Formula  Space group  System  Method  Remark  Result
Rb$_2$SiSb$_2$  Ibam  -  r2SCANh  -  calculated electronic band gap 1.3 eV
Ti3Bi  Cmcm  -  r2SCAN  -  atomic volume 19 Å³/atom
Sr$_4$Ca$_{11}$CdO$_{16}$  I4/mmm  -  r2SCAN0  -  atomic volume 14 Å³/atom
Tm$_3$RhGe$_2$  Pnma  -  r2SCAN  -  shear modulus 43 GPa; modulus of elasticity 112 GPa
Al5As3S3  Cm  (010) surface  HSE06, as a correction to r2SCAN+rVV10  -  ionisation potential at the HSE06 level 6.30 eV; EA (HSE06, most stable surface) 3.97 eV
RbErTe$_4$  P4/nbm  -  HSE06  4f levels left out  calculated minimum vertical gap between the valence and conduction bands 1.60 eV; calculated SOC-corrected band gap 0.61 eV
spinel CuCr$_2$Te$_4$ (311)  -  -  r2SCAN  -  E$_{surf}$ 0.6 J m-2
beta-gallium(II) sulfide  P6$_3$/mmc  N$_{i}$ center  the study of a defect in DD-RSH-CAM (with r2SCAN+rVV10's lattice and size correction)  -  donor level below the CBM (DD-RSH-CAM) 2.24 eV; defect acceptor level above the VBM (DD-RSH-CAM) 0.56 eV; deepest defect level from the nearest band edge (DD-RSH-CAM) 0.56 eV
CrCoP  Pnma  -  r2SCAN  -  enthalpy of formation -0.2 eV per atom
CsAgZrTe3  P21/m  -  r2SCAN+rVV10  -  total magnetic moment per atom 0.0 μB/atom
Pd$_2$Si (palladium silicide)  I4/mmm  -  r2SCAN  -  shear modulus 45 GPa; modulus of elasticity 124 GPa
Bi2SeS2  Pnma  (100) surface  r2SCAN+rVV10  -  E$_{surf}$ 0.3 J m-2
Hf$_3$ZrC$_2$  R$\bar{3}$m  -  r2SCAN  -  elongation of the equilibrium morphology 1; flatness of the equilibrium crystal shape 1.285; average surface energy of the equilibrium crystal shape 1.99 J m-2; 5 nm particle formation energy -0.450 eV per atom
Hf$_5$Ge$_4$ (101)  Pnma  -  r2SCAN  -  E$_{vac}$ − E$_F$ 4.1 eV
La$_3$Sn$_2$O  Pnma  -  r2SCAN  -  E$_{surf}$ for the lowest-energy termination of the most easily formed face 0.61 J m-2; WF of the most easily formed facet in its most stable termination 3.34 eV
CrSn$_8$Ge$_7$F$_{48}$  Fmmm  -  r2SCAN0  the magnetic order is undecided  maximum local magnetic moment 1.63 μ_B; net magnetization 0.02 T